First-principles data

Calculations on rhombohedral NaBaY(BO₃)₂ (#148) with HSE06 yield a computed band gap of 5.63 eV. Calculations on orthorhombic Sr₂Sc₂O₅ (#55) with DD-RSH-CAM with spin-orbit coupling yield a computed band gap of 5.77 eV. With HSE06, we obtain for tetragonal Zn₂TeS (#115) a computed band gap of 1.93 eV. Experiment gives ZnS0.5Te0.5 (alloy) a band gap of 2.36 eV. Calculations on orthorhombic CaYO(BO₃) (#62) with G0W0 with spin-orbit coupling yield a computed band gap of 7.02 eV.